A neutral Na vacancy in FrNaH2 (P4/nmm) (32-atom cell, from the pure elements) was studied in PBEsol (remark: doubtful: the cell's symmetry or starting geometry may have kept it from a lower structure), where its formation energy equals 2.62 eV.